- Zr2Ti2VN5 (I4mm), (110) surface, 4.4 Å film: r2SCAN electronic density of states near the Fermi level (within about 0.2 eV) 0.663 states/eV per atom